Simulation summary

According to harmonic transition-state theory on RPBE//rev-vdW-DF2, the reaction HCHO* → CH2* + O* on Rh(111) precovered with 3.0 CH2CHCH2 per nm² (1.01 nm² cell) has a lg(k_fwd/s⁻¹) at 200 °C of 1.4, a lg(k_fwd/s⁻¹) at 300 °C of 3.5, a lg(k_fwd/s⁻¹) at 400 °C of 5.0 and a base-10 logarithm of the per-site reverse rate constant in s⁻¹ at 300 °C and unit coverages of 2.4.

At the HSE06-D3(BJ)//r2SCAN+rVV10 level, the reaction O-Ti(NMe2)3* → O-Ti(NMe2)(NMeCH2)* + HNMe2 (hydrogen transfer between ligands; following O-H* + Ti(NMe2)4 → O-Ti(NMe2)3* + HNMe2; the grafted Ti is bonded to one O of the surface) on hydroxylated anatase TiO2(001), with 4.7 terminal OH per nm² (1.28 nm² cell) (remark: not checked against measurements; its electronic state is in doubt; the starting surface has a lower form) shows an energy change of reaction to the separated products at the most favorable site identified of 1.97 eV.